Simulation summary

MS1 predicts that GaAgSiSe4 (I-4) has a hole effective mass mh* harmonically averaged over directions of 0.943 mₑ.
DFT-HSE06 predicts that ScTiP2 (R-3m) (at 5 GPa) has a mean atomic volume of 16.1 Å3/atom.
OFR2 gives PbGeTe4 (I422) (+1% (001) biaxial strain, out-of-plane dimension fixed) a N(E) within ~0.2 eV of EF of 0.158 states/eV per atom, an E_strained − E_unstrained of 1.949 meV atom⁻¹ and an average in-plane stress (tensile positive) of 1.187 GPa.
HSE06+BSE predicts that SeOF2 (seleninyl fluoride) (P21/m) (at a pressure of 4 GPa) has an EB of the lowest-lying direct exciton of 2.498 eV, an optical gap (lowest bright exciton) of 3.022 eV and a n(589 nm) with excitonic effects of 1.800.